Calculated properties

When Ag_i in amorphous Al₃O₃N (charge -1, mean over cells' lowest sites) is calculated with DFT (r2SCAN) (remark: this method missed its lab check; a learned potential made the glass), the distance from Ag to its nearest neighbor is 2.33 angstrom.